{"formula": "GeO8Si3", "sg": "C2", "case": "under biaxial strain of -2.4% in the (100) plane, other dimensions fixed", "xc": "PBEsol", "E_strain [meV per atom]": 3.039, "direction-averaged in-plane stress σip (positive for tension) [GPa]": -1.003}
{"formula": "NbO5Ta", "sg": "P21/m", "xc": "PBEsol", "formation enthalpy [eV atom⁻¹]": -2.83}
{"formula": "In3KP4Sr", "sg": "P-43m", "xc": "MACE-MPA-0 (machine-learned potential)", "cell volume per atom [Å^3/atom]": 31.2}
{"formula": "Cr5Te8", "sg": "P-3m1", "case": "+2% biaxial strain in the (0001) plane, other dimensions held", "xc": "PET-OMat-S (machine-learned potential)", "E_strain [meV per atom]": 5.387, "direction-averaged in-plane stress σip (positive for tension) [GPa]": 1.657}
{"formula": "Li2NiMn3O8", "sg": "R-3m", "case": "+0.5% biaxial strain in the (0001) plane", "xc": "SevenNet-l3i5+D3(BJ) (machine-learned potential)", "remark": "not the ground state", "cell volume per atom [Å^3/atom]": 10.1}
{"formula": "BiCaFHg", "sg": "P4/nmm", "xc": "PET-MAD-S 1.6 (machine-learned potential)", "remark": "doubtful: it relaxed to a cell whose proportions differ from the given one's by over 8%", "lowest zone-center optical phonon frequency (negative if imaginary) [cm⁻¹]": -36.19}
{"formula": "SeTeTi", "case": "two-dimensional structure", "xc": "PBEsol", "electron affinity χ [eV]": 5.29}
{"formula": "HfRb4Se4", "sg": "P-43m", "xc": "HSE06", "calculated minimum direct band gap [eV]": 3.594}
{"formula": "Al2CoCu", "sg": "P4/mmm", "case": "+2.4% uniaxial strain along [110]", "xc": "PBEsol", "density of electronic states g(E) within roughly 0.2 eV on either side of the Fermi level [states/eV per atom]": 0.531, "average vF [10⁵ m/s]": 4.233, "E_strain [meV per atom]": 4.103, "uniaxial stress (+ tensile, − compressive) [GPa]": 4.413}
{"formula": "Fe2Co3Ni3", "sg": "Pmmm", "case": "+1.5% biaxial strain in the (001) plane", "xc": "SevenNet-0 (machine-learned potential)", "E_strain [meV per atom]": 2.328, "direction-averaged in-plane stress σip (positive for tension) [GPa]": 2.207}
{"formula": "BCdSc3", "sg": "Pm-3m", "case": "pressure: 6 GPa", "xc": "r²SCAN+rVV10", "density of electronic states g(E) within roughly 0.2 eV on either side of the Fermi level [states/eV per atom]": 1.311}
{"formula": "Ga4NPSb2", "sg": "R3m", "xc": "PBE", "calculated bandgap energy [eV]": 0.00}
{"formula": "MgHgTe2", "sg": "R3m", "xc": "HSE06@PBE", "calculated minimum direct band gap [eV]": 0.998}
{"formula": "MnFe5Ni6", "sg": "P4/mmm", "case": "-3% biaxial strain in the (001) plane", "xc": "MEAM (force field)", "E_strain [meV per atom]": 23.02, "direction-averaged in-plane stress σip (positive for tension) [GPa]": -11.11}
{"formula": "Ru3Ta", "sg": "Pm-3m", "xc": "rSCAN", "calculated bandgap energy [eV]": 0.00}
{"formula": "WBiI", "sg": "P-6m2", "case": "at 2 GPa", "xc": "LDA", "density of electronic states g(E) within roughly 0.2 eV on either side of the Fermi level [states/eV per atom]": 0.915}
{"formula": "Al2Cu3Ni3", "sg": "R-3m", "xc": "MACE-MPA-0 (machine-learned potential)", "c11 [GPa]": 273.5, "c12 [GPa]": 115.0, "c13 [GPa]": 69.47, "c33 [GPa]": 280.5, "c44 [GPa]": 39.74}
{"formula": "Al2As5Ga2In", "sg": "I-4m2", "case": "biaxial ε∥ = +1%, (001) plane", "xc": "PBE+D3(BJ)", "hole effective mass (harmonic mean over directions) [m0]": 0.119, "E_strain [meV per atom]": 1.429, "direction-averaged in-plane stress σip (positive for tension) [GPa]": 0.963}
{"formula": "CoGeW", "sg": "P-62m", "case": "ferromagnetic order", "xc": "LDA (VWN)", "density of electronic states g(E) within roughly 0.4 eV on either side of the Fermi level [states/eV per atom]": 1.124, "spin polarisation in the vicinity of the Fermi level [%]": -8.26, "largest local spin magnetic moment μ_spin [Bohr magnetons]": 0.439}
{"formula": "TiWAl2", "sg": "Cmmm", "xc": "PBEsol", "lowest zone-center optical phonon frequency (negative if imaginary) [cm⁻¹]": 104.4}
{"formula": "Nb2WRuO8", "sg": "Pmmm", "xc": "PBEsol", "cell volume per atom [Å^3/atom]": 11.2}
{"formula": "Cd3HgS3Se", "sg": "P3m1", "xc": "r²SCAN", "GH [GPa]": 16.04, "Hill Young's modulus EH [GPa]": 44.09, "c11 [GPa]": 81.88, "c12 [GPa]": 51.08, "c13 [GPa]": 42.67}
{"formula": "GaInS2", "sg": "I222", "case": "lattice parameters set to InGaSe2 values", "xc": "r²SCAN", "calculated bandgap energy [eV]": 0.67}
{"formula": "InGaAlN3", "sg": "Cm", "xc": "RPBE", "remark": "doubtful: it includes the strain energy of another functional's geometry", "formation enthalpy [eV atom⁻¹]": -0.46}